Relaxed structures from a DFT study of these cases:
- an As dangling bond (backed by one As, one Ga and one In) with Se in place of the As near the interface of Al2O3 on As-terminated In0.5Ga0.5As(001)
- an As dangling bond (backed by one As, one Ga and one In) near the interface of Al2O3 on As-terminated In0.5Ga0.5As(001)

They can include metastable forms and reference structures, such as a clean host or a free molecule. Learned potentials proposed many of the starting structures, and made any amorphous part.

A periodic cell (Al58As55Ga24H3In24O81Se), relaxed in r2SCAN:
246
Lattice="11.849 0 0 0 11.7451 0 -0.5169 -0.4714 31.2563" pbc="T T T"
As 7.578 6.943 0.058
As 8.043 2.162 0.198
As 4.164 4.718 0.206
H 5.357 5.691 0.249
Se 11.001 11.021 0.29
As 1.043 0.864 0.409
As 10.811 5.027 0.417
As 0.839 6.691 0.509
As 3.607 9.392 0.656
In 6.025 8.643 1.363
In 5.83 3.018 1.648
Ga 8.879 0.261 1.73
In 11.786 2.988 1.735
Ga 8.938 5.975 1.763
In 11.798 8.842 1.792
Ga 2.826 11.411 1.767
Ga 2.772 5.847 1.915
As 7.509 10.258 2.943
As 4.212 1.391 3.002
As 7.483 4.424 3.165
As 4.35 7.308 3.168
As 10.217 1.568 3.29
As 1.565 4.262 3.328
As 10.153 7.448 3.297
As 1.5 10.167 3.403
In 5.876 -0.056 4.483
In 11.73 -0.036 4.744
Ga 2.955 2.803 4.694
Ga 8.742 2.952 4.703
In 5.824 5.797 4.687
In 11.76 5.851 4.659
Ga 2.974 8.683 4.709
Ga 8.756 8.88 4.666
As 7.399 1.394 6.088
As 10.142 4.403 6.144
As 1.539 7.261 6.149
As 7.41 7.343 6.11
As 4.305 10.256 6.087
As 1.544 1.4 6.164
As 4.274 4.285 6.165
As 10.124 10.249 6.189
Ga 2.906 -0.085 7.604
Ga 8.756 -0.034 7.609
In 5.848 2.828 7.647
In -0.093 2.897 7.587
Ga 2.864 5.762 7.589
Ga 8.767 5.875 7.594
In -0.092 8.732 7.609
In 5.829 8.773 7.624
As 10.144 1.417 9.043
As 4.215 7.249 9.035
As 4.236 1.371 9.114
As 1.493 4.344 9.08
As 7.418 4.373 9.067
As 10.131 7.293 9.095
As 1.515 10.206 9.068
As 7.421 10.244 9.097
In -0.115 -0.066 10.519
Ga 2.848 2.861 10.534
Ga 8.791 2.89 10.505
Ga 2.846 8.679 10.52
In 5.833 -0.079 10.616
In -0.159 5.767 10.55
In 5.77 5.794 10.555
Ga 8.77 8.775 10.569
As 1.446 1.438 11.987
As 7.439 1.472 12.015
As 4.191 4.302 12.049
As 10.134 4.266 12.045
As 1.435 7.235 11.992
As 7.369 7.279 11.998
As 4.244 10.101 11.985
As 10.157 10.234 12.036
Ga 2.843 -0.115 13.294
Ga 8.704 5.758 13.406
Ga 8.82 0.033 13.477
Ga 2.724 5.723 13.472
In -0.131 8.7 13.505
In -0.123 2.833 13.599
In 5.844 2.887 13.554
In 5.806 8.68 13.591
As 4.181 1.288 14.782
As 1.481 10.295 14.814
As 4.056 7.158 14.926
As 10.02 7.184 14.871
As 7.466 10.313 14.881
As 10.166 1.386 15.147
As 1.429 4.296 15.131
As 7.358 4.463 15.057
Ga 8.829 8.823 16.317
Ga 2.89 8.891 16.27
In 5.665 -0.171 16.356
Ga 2.815 2.565 16.398
Ga 8.724 2.966 16.472
In 11.554 5.811 16.493
In -0.055 -0.201 16.605
In 5.543 5.75 16.579
As 0.798 8.002 17.496
As 6.622 7.997 17.51
H 8.443 0.36 17.739
As 2.142 0.628 17.783
As 7.333 1.396 17.759
As 4.572 3.549 17.761
As 10.687 9.496 17.932
As 4.711 9.633 17.86
As 9.985 4.52 18.237
H 1.135 7.724 18.948
Al 2.98 3.925 19.436
O 1.374 4.632 19.746
O 9.563 -0.288 19.753
O 6.844 5.873 19.818
Al -0.199 3.714 19.857
Al 6.886 7.817 19.913
O -0.045 1.924 19.966
Al 8.601 5.685 19.973
Al 1.541 1.034 20.084
Al 7.421 1.726 20.194
O 6.9 9.581 20.22
O 4.459 0.323 20.34
O 8.742 7.456 20.406
Al 10.363 1.007 20.506
O 9.098 2.298 20.523
Al 8.286 10.64 20.538
O 3.781 5.134 20.568
Al 5.575 10.789 20.619
O 2.707 2.477 20.661
O 6.046 2.765 20.719
Al 4.452 1.931 20.796
O 7.075 0.145 20.936
Al 5.437 5.715 20.87
Al 2.088 5.811 21.039
O 5.411 7.483 21.079
O 1.104 -0.153 21.278
O 2.589 7.493 21.4
O 11.1 3.844 21.576
O 8.698 4.929 21.602
O 0.341 6.365 21.586
Al 9.801 8.21 21.674
O -0.353 8.865 21.843
O 9.078 9.831 21.899
Al 9.296 3.293 22.011
Al 4.101 8.283 22.008
O 4.691 10.001 22.023
O 10.462 0.683 22.284
O 6.197 5.099 22.402
Al 1.037 7.826 22.381
Al 0.602 10.375 22.371
O 4.363 2.633 22.517
Al 6.135 3.3 22.473
O 1.934 4.734 22.501
O 7.753 2.516 22.645
Al 0.133 4.966 22.618
Al 2.658 3.169 22.75
Al 7.879 5.864 22.926
O 9.237 7.132 23.005
O 1.881 9.367 23.04
Al 11.366 1.789 23.342
O 1.19 2.376 23.309
Al 9.681 10.79 23.25
Al 4.74 10.943 23.587
O 5.833 0.72 23.729
O 10.064 2.955 23.66
O 4.052 7.676 23.709
O 11.364 10.675 23.836
O 8.418 -0.025 24.027
Al 7.421 1.436 24.011
O 3.481 0.477 24.134
O 1.191 7.251 24.075
O 7.035 7.013 24.236
O 6.075 3.115 24.322
O 11.389 5.136 24.305
Al 4.584 1.908 24.436
O 8.272 4.813 24.381
O 6.08 10.001 24.401
O 3.163 3.253 24.621
Al 8.752 7.672 24.647
Al 2.532 8.518 24.565
O 8.999 9.397 24.554
Al 5.333 7.127 24.78
Al 9.915 4.242 24.887
O 3.702 9.927 24.859
O -0.086 1.34 25.021
Al 7.664 10.409 25.011
Al 6.642 4.59 25.125
Al 1.47 2.34 25.214
O 5.062 5.423 25.272
Al 0.771 6.037 25.308
Al -0.188 -0.346 25.418
Al 2.962 -0.342 25.686
O 7.837 1.596 25.81
Al 3.548 4.561 25.816
O 2.424 5.846 25.937
O 9.497 6.926 25.994
Al 5.253 9.801 26.007
O 1.294 10.7 25.993
O 0.909 3.632 26.234
O 2.396 1.256 26.3
O 4.881 1.941 26.267
O 5.227 8.045 26.29
O 2.165 8.376 26.324
O 9.812 3.38 26.418
O 10.261 -0.044 26.493
Al 9.474 1.589 26.591
O 7.043 10.159 26.643
Al 6.505 2.287 26.76
O 6.795 4.037 26.76
O 0.246 6.647 26.887
O 4.358 11.08 26.89
Al 10.545 7.455 27.274
O 11.083 9.166 27.284
Al 1.069 9.47 27.351
Al 3.45 1.98 27.544
O 3.4 3.792 27.458
Al 2.074 6.908 27.488
Al 1.054 3.609 27.973
Al 5.145 7.553 28.015
Al 10.522 10.718 28.015
O 3.768 6.469 28.247
Al 9.64 3.649 28.252
O 6.559 6.544 28.262
Al 7.594 9.951 28.332
O 6.826 1.943 28.419
O 9.322 1.878 28.353
Al 6.721 4.82 28.358
O 0.347 11.056 28.444
O 8.351 8.435 28.548
O 1.764 2.054 28.644
O 11.295 4.02 28.675
O 1.612 5.23 28.722
O 1.72 8.388 28.677
O 8.944 11.078 28.69
Al 4.688 11.173 28.659
O 8.434 4.834 28.756
O 4.639 9.101 28.753
O 4.385 1.29 28.928
O 10.302 6.682 28.87
Al 3.566 4.837 28.981
O 5.351 4.034 29.146
O 6.458 11.123 29.069
Al 7.95 0.769 29.196
Al 8.389 6.8 29.188
O 2.892 10.988 29.179
Al 1.469 0.38 29.299
Al -0.178 5.618 29.443
Al 3.012 9.218 29.582
Al 5.616 2.327 29.687

A periodic cell (Al58As55Ga24H3In24O81Se), relaxed in HSE06:
246
Lattice="11.849 0 0 0 11.7451 0 -0.5169 -0.4714 31.2563" pbc="T T T"
As 0.924 0.748 0.214
As 4.143 4.731 0.199
As 7.953 2.034 0.254
As 8.141 7.783 0.262
As 10.649 4.85 0.39
H 5.244 5.763 0.394
Se 9.619 9.751 0.397
As 0.642 6.536 0.483
As 3.452 9.349 0.64
In 11.806 2.772 1.548
In 5.781 8.739 1.554
Ga 2.65 11.487 1.592
In 5.72 2.943 1.655
In 11.613 8.659 1.849
Ga 8.558 11.687 1.776
Ga 2.608 5.746 1.879
Ga 9.005 5.941 1.858
As 4.108 1.321 3.001
As 10.096 1.392 3.096
As 7.373 4.42 3.094
As 4.182 7.202 3.17
As 7.242 10.167 3.209
As 1.41 4.137 3.279
As 1.365 10.145 3.266
As 10.127 7.308 3.498
In 5.65 -0.066 4.629
Ga 8.684 2.836 4.561
Ga 2.841 2.74 4.663
In 5.71 5.727 4.68
Ga 2.786 8.651 4.651
In 11.59 11.631 4.665
In 11.717 5.665 4.757
Ga 8.641 8.76 4.77
As 1.415 1.31 6.12
As 7.314 1.373 6.07
As 10.022 4.245 6.138
As 4.116 10.163 6.122
As 4.168 4.215 6.154
As 1.443 7.199 6.159
As 7.272 7.234 6.158
As 10.039 10.193 6.196
Ga 8.664 -0.077 7.597
In 5.759 2.783 7.64
In 11.667 2.793 7.586
Ga 2.789 5.712 7.594
Ga 8.668 5.759 7.596
In 5.703 8.715 7.634
In 11.66 8.669 7.613
Ga 2.756 11.599 7.617
As 4.143 1.313 9.094
As 10.059 1.345 9.06
As 1.397 4.278 9.061
As 7.319 4.301 9.092
As 4.127 7.187 9.063
As 10.04 7.212 9.078
As 1.398 10.138 9.094
As 7.319 10.192 9.077
In 11.646 -0.123 10.545
Ga 2.772 2.814 10.525
Ga 8.715 2.828 10.516
In 11.619 5.715 10.54
Ga 2.76 8.629 10.539
Ga 8.683 8.717 10.549
In 5.748 -0.124 10.601
In 5.694 5.747 10.573
As 1.374 1.392 11.987
As 7.357 1.414 12.017
As 10.072 4.218 12.042
As 1.353 7.178 12.002
As 7.293 7.236 12.004
As 4.176 10.059 11.987
As 10.072 10.171 12.038
As 4.121 4.249 12.053
Ga 2.787 -0.145 13.299
Ga 8.649 5.718 13.399
Ga 8.753 -0.013 13.479
Ga 2.667 5.681 13.481
In -0.196 8.663 13.506
In -0.175 2.8 13.598
In 5.788 2.848 13.555
In 5.742 8.65 13.594
As 4.133 1.258 14.791
As 1.421 10.258 14.813
As 4.005 7.127 14.933
As 9.965 7.147 14.869
As 7.397 10.28 14.889
As 10.124 1.349 15.141
As 1.374 4.26 15.138
As 7.308 4.427 15.055
Ga 8.775 8.789 16.305
Ga 2.845 8.871 16.275
In 5.617 -0.19 16.371
Ga 2.773 2.539 16.409
Ga 8.696 2.939 16.469
In 11.517 5.797 16.483
In -0.087 -0.22 16.604
In 5.509 5.729 16.573
As 0.735 7.993 17.486
As 6.572 7.98 17.508
H 8.426 0.329 17.729
As 4.567 3.518 17.75
As 2.126 0.582 17.778
As 7.317 1.366 17.766
As 10.636 9.483 17.904
As 4.675 9.607 17.86
As 9.995 4.51 18.247
H 1.058 7.7 18.937
Al 3.017 3.95 19.447
O 9.606 -0.229 19.746
O 1.418 4.662 19.759
O 6.886 5.905 19.828
Al -0.157 3.749 19.869
Al 6.921 7.848 19.905
O 0.001 1.963 19.968
Al 8.64 5.716 19.978
Al 1.573 1.052 20.08
Al 7.472 1.744 20.197
O 6.948 9.62 20.189
O 4.527 0.35 20.321
O 8.781 7.49 20.397
Al 10.407 1.057 20.508
O 9.138 2.341 20.527
Al 8.339 10.675 20.516
O 3.832 5.164 20.563
Al 5.636 10.824 20.629
O 2.757 2.494 20.653
O 6.102 2.789 20.715
Al 4.506 1.958 20.773
Al 5.484 5.751 20.879
O 7.132 0.167 20.952
Al 2.143 5.838 21.049
O 5.46 7.517 21.089
O 1.131 -0.124 21.277
O 2.644 7.518 21.41
O 11.156 3.869 21.595
O 8.749 4.96 21.605
O 0.405 6.383 21.606
Al 9.843 8.249 21.662
O -0.304 8.884 21.847
O 9.141 9.879 21.877
Al 9.345 3.327 22.021
Al 4.15 8.32 22.013
O 4.746 10.036 22.02
O 10.505 0.747 22.285
O 6.249 5.126 22.404
Al 1.09 7.851 22.387
Al 0.649 10.398 22.367
O 4.423 2.652 22.504
Al 6.188 3.325 22.465
O 2.004 4.76 22.505
Al 0.205 4.982 22.637
O 7.805 2.551 22.651
Al 2.725 3.196 22.748
Al 7.929 5.891 22.924
O 9.271 7.168 22.982
O 1.935 9.398 23.027
Al 9.738 10.849 23.226
Al 11.424 1.847 23.337
O 1.251 2.426 23.307
Al 4.804 10.974 23.586
O 10.116 3.005 23.676
O 4.11 7.72 23.718
O 5.903 0.745 23.754
O 11.412 10.726 23.821
O 8.477 0.019 24.021
Al 7.482 1.481 24.021
O 3.551 0.509 24.121
O 1.243 7.3 24.086
O 7.091 7.039 24.242
O 6.125 3.15 24.315
O -0.389 5.168 24.323
Al 4.648 1.935 24.44
O 8.323 4.85 24.386
O 6.138 10.004 24.376
O 9.05 9.433 24.521
O 3.233 3.289 24.615
Al 8.81 7.711 24.622
Al 2.586 8.568 24.557
Al 5.393 7.176 24.787
O 3.774 9.963 24.85
Al 9.97 4.293 24.904
O -0.011 1.388 25.004
Al 7.717 10.444 24.964
Al 6.683 4.632 25.104
Al 1.541 2.377 25.209
O 5.112 5.471 25.263
Al 0.821 6.098 25.323
Al -0.12 -0.293 25.401
Al 3.034 -0.305 25.673
O 7.909 1.664 25.81
Al 3.599 4.605 25.808
O 2.476 5.891 25.94
O 9.599 6.964 25.94
O 1.367 10.732 25.934
Al 5.33 9.837 25.995
O 0.999 3.663 26.243
O 2.474 1.291 26.282
O 4.953 1.967 26.262
O 5.333 8.08 26.319
O 2.238 8.426 26.312
O 10.342 0.042 26.492
O 9.869 3.448 26.45
Al 9.534 1.661 26.611
O 7.117 10.241 26.598
Al 6.566 2.331 26.761
O 6.823 4.095 26.752
O 0.305 6.706 26.914
O 4.425 11.098 26.878
Al 10.585 7.549 27.243
O 11.158 9.243 27.26
Al 1.147 9.542 27.337
O 3.523 3.845 27.449
Al 3.513 2.026 27.535
Al 2.156 6.976 27.471
Al 1.118 3.642 27.977
Al 10.642 10.811 27.998
Al 5.212 7.606 28.052
O 3.841 6.514 28.246
Al 9.701 3.702 28.306
O 8.431 8.439 28.326
Al 7.715 9.998 28.26
O 9.387 1.928 28.377
O 6.913 2.005 28.422
Al 6.764 4.841 28.351
O 6.592 6.574 28.445
O 0.484 11.109 28.377
O 1.87 2.118 28.616
Al 4.767 11.205 28.641
O 11.365 4.09 28.679
O 1.693 5.275 28.701
O 1.793 8.438 28.652
O 9.061 11.106 28.708
O 8.471 4.907 28.757
O 10.349 6.74 28.825
O 4.713 9.144 28.786
O 4.469 1.324 28.895
Al 3.623 4.879 28.97
O 6.561 11.151 29.008
Al 8.458 6.857 29.092
Al 8.007 0.785 29.203
O 5.439 4.08 29.217
O 2.995 11.03 29.19
Al 1.568 0.447 29.344
Al -0.075 5.723 29.33
Al 3.07 9.269 29.583
Al 5.687 2.337 29.692

A periodic cell (Al58As55Ga24H3In24O81Se, charge -1, net moment 1 μB), relaxed in HSE06:
246
Lattice="11.849 0 0 0 11.7451 0 -0.5169 -0.4714 31.2563" pbc="T T T"
As 7.573 6.921 0.043
As 7.989 2.119 0.227
As 4.147 4.692 0.2
H 5.324 5.675 0.28
Se 10.535 10.708 0.317
As 1.258 1.01 0.365
As 10.753 4.938 0.413
As 0.736 6.634 0.532
As 3.602 9.354 0.65
In 6.009 8.606 1.363
Ga 8.844 0.058 1.703
In 11.791 2.906 1.691
In 5.781 2.95 1.653
Ga 2.806 11.404 1.717
Ga 8.895 5.895 1.758
In 11.587 8.808 1.757
Ga 2.708 5.809 1.893
As 4.19 1.339 3.038
As 7.413 10.196 3.012
As 4.3 7.27 3.146
As 10.164 1.494 3.219
As 7.423 4.369 3.163
As 1.51 4.219 3.323
As 10.095 7.351 3.329
As 1.422 10.108 3.301
In 5.823 11.645 4.526
Ga 2.91 2.764 4.686
Ga 8.729 2.886 4.662
In 5.77 5.759 4.666
In 11.724 5.791 4.668
Ga 2.895 8.665 4.654
Ga 8.702 8.813 4.675
In 11.691 11.658 4.67
As 1.485 1.343 6.141
As 7.373 1.357 6.091
As 10.102 4.343 6.143
As 1.495 7.23 6.138
As 7.351 7.284 6.124
As 4.235 10.206 6.088
As 4.235 4.25 6.163
As 10.098 10.211 6.166
Ga 8.733 -0.075 7.595
In 5.817 2.796 7.63
In 11.721 2.846 7.57
Ga 2.827 5.735 7.578
Ga 8.727 5.824 7.588
In 5.776 8.736 7.611
In 11.719 8.702 7.589
Ga 2.852 11.622 7.595
As 10.118 1.378 9.046
As 4.179 7.216 9.042
As 4.203 1.34 9.102
As 1.451 4.305 9.068
As 7.377 4.332 9.074
As 10.101 7.258 9.085
As 1.468 10.168 9.073
As 7.38 10.205 9.083
In -0.144 -0.096 10.521
Ga 2.82 2.836 10.524
Ga 8.763 2.854 10.502
In 11.664 5.739 10.534
In 5.74 5.766 10.55
Ga 2.812 8.652 10.521
In 5.805 -0.106 10.594
Ga 8.738 8.742 10.556
As 1.417 1.414 11.988
As 7.404 1.439 12.014
As 10.113 4.242 12.04
As 1.401 7.203 11.995
As 7.335 7.253 11.998
As 4.222 10.082 11.982
As 10.127 10.206 12.035
As 4.167 4.276 12.051
Ga 2.827 -0.129 13.293
Ga 8.682 5.734 13.398
Ga 8.796 0.009 13.476
In 5.823 2.865 13.548
Ga 2.704 5.701 13.475
In -0.155 8.681 13.497
In -0.143 2.818 13.593
In 5.782 8.665 13.583
As 4.166 1.276 14.792
As 1.458 10.274 14.809
As 4.04 7.148 14.929
As 10 7.166 14.866
As 7.435 10.296 14.885
As 10.152 1.373 15.147
As 1.403 4.278 15.137
As 7.337 4.443 15.057
Ga 8.809 8.806 16.305
Ga 2.875 8.886 16.271
In 5.651 -0.177 16.364
Ga 2.797 2.554 16.408
Ga 8.716 2.956 16.477
In 11.538 5.808 16.487
In -0.061 -0.207 16.593
In 5.531 5.743 16.571
As 0.764 8.005 17.484
As 6.599 7.994 17.511
H 8.442 0.351 17.747
As 2.139 0.599 17.782
As 7.33 1.385 17.772
As 4.575 3.543 17.756
As 10.669 9.498 17.906
As 4.703 9.623 17.857
As 9.994 4.524 18.249
H 1.09 7.72 18.935
Al 3.004 3.942 19.447
O 9.588 -0.252 19.76
O 1.401 4.652 19.756
O 6.868 5.9 19.831
Al -0.174 3.738 19.872
Al 6.904 7.841 19.914
O -0.021 1.95 19.971
Al 8.623 5.71 19.989
Al 1.556 1.044 20.083
Al 7.45 1.74 20.21
O 6.929 9.609 20.212
O 4.503 0.34 20.339
O 8.764 7.482 20.41
Al 10.389 1.037 20.521
O 9.121 2.326 20.534
Al 8.318 10.666 20.538
O 2.739 2.484 20.64
O 3.809 5.16 20.566
Al 5.613 10.813 20.64
O 6.075 2.778 20.726
Al 4.479 1.948 20.793
Al 5.462 5.743 20.879
O 7.109 0.161 20.954
Al 2.117 5.832 21.046
O 5.432 7.509 21.084
O 1.107 -0.137 21.278
O 2.615 7.516 21.4
O 11.13 3.869 21.589
O 8.725 4.953 21.615
O 0.377 6.379 21.597
Al 9.815 8.236 21.683
O -0.336 8.875 21.851
O 9.11 9.863 21.899
Al 9.323 3.317 22.025
Al 4.122 8.31 22.014
O 4.72 10.025 22.03
O 10.489 0.721 22.294
O 6.224 5.118 22.402
Al 1.064 7.846 22.384
Al 0.611 10.393 22.376
O 4.389 2.657 22.51
Al 6.163 3.318 22.478
O 1.974 4.761 22.505
Al 0.174 4.982 22.635
O 7.781 2.539 22.656
Al 2.698 3.205 22.774
Al 7.901 5.879 22.941
O 9.243 7.159 23.006
O 1.899 9.389 23.033
Al 11.402 1.825 23.341
O 1.22 2.425 23.304
Al 9.696 10.809 23.268
Al 4.766 10.97 23.597
O 5.863 0.748 23.737
O 10.096 2.986 23.669
O 4.075 7.703 23.709
O 11.379 10.698 23.842
O 8.438 0.003 24.041
Al 7.445 1.469 24.029
O 3.517 0.502 24.131
O 1.215 7.281 24.075
O 7.055 7.027 24.244
O 6.104 3.142 24.322
O 11.418 5.164 24.316
O 8.299 4.836 24.398
O 6.1 10.026 24.402
Al 4.615 1.93 24.45
O 9.006 9.424 24.539
O 3.2 3.283 24.62
Al 8.769 7.699 24.65
Al 2.551 8.548 24.569
Al 5.351 7.146 24.781
Al 9.946 4.262 24.906
O 3.724 9.952 24.853
O -0.025 1.358 24.998
Al 7.679 10.436 25.011
Al 6.663 4.615 25.139
Al 1.506 2.366 25.213
O 5.08 5.444 25.264
Al 0.787 6.086 25.32
Al -0.152 -0.313 25.423
Al 2.996 -0.316 25.686
O 7.858 1.631 25.823
Al 3.563 4.595 25.821
O 2.44 5.879 25.935
O 9.541 6.978 25.985
Al 5.279 9.817 26.01
O 1.328 10.73 25.991
O 0.948 3.658 26.227
O 2.442 1.285 26.283
O 4.912 1.974 26.267
O 5.244 8.064 26.284
O 2.182 8.407 26.32
O 9.84 3.404 26.437
O 10.312 0.02 26.503
Al 9.481 1.625 26.633
O 7.07 10.164 26.635
Al 6.526 2.323 26.778
O 6.808 4.071 26.774
O 0.264 6.695 26.893
O 4.396 11.105 26.873
Al 10.556 7.51 27.291
O 11.114 9.218 27.292
Al 1.1 9.512 27.364
Al 3.474 2.015 27.545
O 3.434 3.829 27.452
Al 2.095 6.942 27.494
Al 1.092 3.645 27.965
Al 5.163 7.573 28.014
Al 10.573 10.776 28.028
O 3.789 6.491 28.246
Al 9.671 3.681 28.291
O 6.572 6.573 28.259
Al 7.643 9.962 28.321
O 9.341 1.916 28.384
O 6.853 1.96 28.424
Al 6.742 4.855 28.385
O 8.401 8.441 28.502
O 0.399 11.097 28.451
O 1.814 2.095 28.602
Al 4.722 11.193 28.645
O 11.335 4.053 28.674
O 8.46 4.875 28.747
O 1.64 5.27 28.71
O 1.753 8.418 28.67
O 4.67 9.123 28.74
O 8.972 11.117 28.656
O 4.417 1.309 28.911
O 10.335 6.708 28.873
Al 3.596 4.858 28.985
O 6.494 11.128 29.049
Al 7.951 0.774 29.218
O 5.373 4.049 29.153
Al 8.428 6.831 29.208
O 2.94 11.002 29.158
Al 1.54 0.429 29.312
Al -0.136 5.654 29.432
Al 3.049 9.241 29.583
Al 5.643 2.338 29.7

A periodic cell (Al58As55Ga24H3In24O81Se, charge -2), relaxed in HSE06:
246
Lattice="11.849 0 0 0 11.7451 0 -0.5169 -0.4714 31.2563" pbc="T T T"
As 7.553 6.879 0.03
As 7.963 2.101 0.239
As 4.136 4.684 0.212
As 1.088 0.832 0.276
H 5.318 5.664 0.29
Se 9.963 10.266 0.252
As 10.8 4.954 0.428
As 0.756 6.678 0.563
As 3.635 9.395 0.665
In 6.035 8.622 1.355
In 0.097 2.856 1.55
Ga 2.775 11.499 1.615
Ga 8.812 0 1.732
In 5.763 2.937 1.664
Ga 8.907 5.887 1.748
In 11.506 8.842 1.746
Ga 2.708 5.815 1.912
As 4.174 1.339 3.053
As 10.199 1.51 3.129
As 4.301 7.284 3.14
As 7.361 10.191 3.08
As 7.42 4.36 3.152
As 1.411 10.138 3.228
As 1.493 4.212 3.316
As 10.083 7.334 3.346
Ga 8.738 2.845 4.607
In 5.762 5.755 4.65
Ga 2.844 8.671 4.608
In 5.769 11.637 4.556
In 11.673 11.663 4.615
Ga 2.901 2.771 4.677
In 11.703 5.763 4.66
Ga 8.683 8.797 4.682
As 1.466 1.334 6.125
As 7.369 1.348 6.079
As 10.08 4.313 6.132
As 1.475 7.222 6.121
As 7.335 7.268 6.133
As 4.18 10.189 6.093
As 10.096 10.215 6.148
As 4.228 4.253 6.163
Ga 8.727 -0.082 7.578
In 5.816 2.792 7.61
In 11.71 2.832 7.553
Ga 2.815 5.737 7.564
Ga 8.715 5.803 7.577
In 5.75 8.728 7.594
In 11.707 8.701 7.566
Ga 2.821 11.619 7.589
As 10.107 1.371 9.044
As 4.162 7.212 9.044
As 4.191 1.339 9.088
As 1.439 4.298 9.056
As 7.366 4.321 9.077
As 10.091 7.252 9.07
As 1.446 10.159 9.076
As 7.365 10.197 9.068
In -0.159 -0.101 10.516
Ga 2.811 2.832 10.51
Ga 8.755 2.846 10.496
In 11.654 5.734 10.516
In 5.727 5.76 10.541
Ga 2.798 8.649 10.515
Ga 8.723 8.734 10.537
In 5.793 -0.109 10.574
As 1.409 1.411 11.982
As 7.393 1.431 12.008
As 10.106 4.239 12.033
As 4.156 4.271 12.047
As 1.388 7.193 11.99
As 7.325 7.247 11.993
As 4.212 10.083 11.974
As 10.11 10.198 12.029
Ga 2.819 -0.13 13.287
Ga 8.675 5.729 13.389
Ga 8.784 0.004 13.468
In 5.815 2.861 13.539
Ga 2.693 5.696 13.469
In -0.169 8.674 13.484
In -0.15 2.817 13.585
In 5.773 8.667 13.57
As 4.161 1.273 14.789
As 1.445 10.268 14.797
As 4.031 7.149 14.919
As 9.99 7.161 14.862
As 7.425 10.294 14.883
As 10.142 1.372 15.14
As 1.395 4.273 15.136
As 7.332 4.439 15.052
Ga 8.798 8.8 16.299
Ga 2.868 8.887 16.26
In 5.644 -0.179 16.365
Ga 2.794 2.549 16.406
Ga 8.708 2.953 16.477
In 11.53 5.806 16.481
In -0.071 -0.211 16.579
In 5.525 5.747 16.556
As 0.754 8.005 17.478
As 6.591 7.993 17.511
As 4.574 3.555 17.743
H 8.436 0.352 17.755
As 2.127 0.586 17.768
As 7.324 1.386 17.782
As 10.658 9.497 17.897
As 4.692 9.62 17.853
As 9.994 4.53 18.257
H 1.076 7.716 18.93
Al 3.012 3.95 19.442
O 9.605 -0.235 19.763
O 1.409 4.665 19.759
O 6.875 5.909 19.834
Al -0.166 3.754 19.879
Al 6.91 7.851 19.913
O -0.014 1.967 19.967
Al 8.628 5.718 19.998
Al 1.56 1.054 20.067
Al 7.457 1.749 20.223
O 6.942 9.622 20.207
O 4.527 0.345 20.342
O 8.771 7.492 20.412
Al 10.4 1.056 20.527
O 9.127 2.341 20.541
Al 8.337 10.675 20.537
O 2.752 2.477 20.58
O 3.816 5.169 20.562
O 6.076 2.78 20.735
Al 5.636 10.825 20.661
Al 4.476 1.952 20.799
Al 5.468 5.754 20.882
O 7.131 0.167 20.968
Al 2.127 5.842 21.047
O 5.439 7.522 21.084
O 1.112 -0.125 21.267
O 2.625 7.526 21.397
O 11.14 3.882 21.596
O 8.729 4.963 21.624
O 0.387 6.388 21.602
Al 9.826 8.242 21.687
O -0.324 8.885 21.845
O 9.124 9.872 21.898
Al 9.33 3.328 22.037
Al 4.128 8.322 22.02
O 4.738 10.034 22.038
O 10.501 0.749 22.298
O 6.226 5.127 22.402
Al 1.076 7.86 22.383
Al 0.623 10.406 22.372
O 4.376 2.678 22.506
Al 6.162 3.327 22.485
O 1.987 4.781 22.513
Al 0.183 4.995 22.647
O 7.786 2.552 22.662
Al 2.713 3.243 22.842
Al 7.902 5.888 22.953
O 9.256 7.165 23.008
O 1.916 9.403 23.024
O 1.229 2.452 23.322
Al 9.704 10.812 23.275
Al 11.411 1.846 23.353
Al 4.78 10.98 23.606
O 5.871 0.765 23.726
O 10.104 3.009 23.681
O 4.082 7.708 23.709
O 11.389 10.707 23.835
O 8.449 0.012 24.041
Al 7.454 1.477 24.035
O 3.531 0.511 24.137
O 1.217 7.308 24.077
O 7.065 7.051 24.235
O 6.101 3.152 24.323
O 11.427 5.181 24.325
O 8.296 4.848 24.411
O 6.118 10.048 24.409
Al 4.628 1.934 24.471
O 9.023 9.433 24.534
O 3.216 3.298 24.644
Al 2.557 8.567 24.579
Al 8.785 7.706 24.654
Al 5.361 7.153 24.781
O 3.742 9.958 24.85
Al 9.951 4.283 24.926
O -0.012 1.356 24.997
Al 7.698 10.444 25.021
Al 1.507 2.364 25.241
Al 6.666 4.609 25.163
O 5.091 5.454 25.271
Al 0.779 6.128 25.33
Al -0.141 -0.314 25.425
Al 3.013 -0.314 25.693
O 7.86 1.635 25.826
Al 3.569 4.616 25.846
O 2.428 5.885 25.938
O 9.566 6.977 25.977
Al 5.302 9.819 26.018
O 1.347 10.721 25.957
O 0.945 3.649 26.248
O 2.459 1.284 26.288
O 4.924 1.973 26.276
O 5.252 8.067 26.281
O 2.198 8.413 26.33
O 9.839 3.409 26.446
O 10.319 0.028 26.497
Al 9.482 1.628 26.644
O 7.096 10.149 26.638
Al 6.534 2.317 26.804
O 6.809 4.066 26.795
O 0.259 6.723 26.901
O 4.42 11.106 26.871
Al 10.537 7.532 27.321
O 11.126 9.234 27.299
Al 1.117 9.534 27.376
O 3.452 3.837 27.458
Al 2.082 6.948 27.515
Al 3.477 2.02 27.567
Al 1.092 3.645 27.985
Al 5.155 7.569 28.012
Al 10.608 10.799 28.035
O 3.782 6.486 28.245
Al 9.674 3.675 28.31
O 6.562 6.574 28.254
Al 7.685 9.934 28.324
O 6.868 1.94 28.439
O 9.35 1.911 28.393
Al 6.742 4.862 28.411
O 8.461 8.401 28.43
O 0.447 11.118 28.401
O 1.843 2.108 28.603
Al 4.739 11.183 28.649
O 11.337 4.042 28.689
O 1.635 5.269 28.725
O 1.76 8.427 28.679
O 4.677 9.118 28.735
O 8.998 11.109 28.653
O 8.466 4.877 28.751
O 4.438 1.301 28.912
O 10.352 6.699 28.897
Al 3.596 4.856 29.003
O 6.519 11.097 29.042
O 2.96 10.998 29.146
Al 7.954 0.745 29.241
O 5.376 4.038 29.165
Al 8.46 6.825 29.236
Al 1.565 0.446 29.36
Al -0.146 5.63 29.488
Al 3.058 9.246 29.595
Al 5.658 2.329 29.719
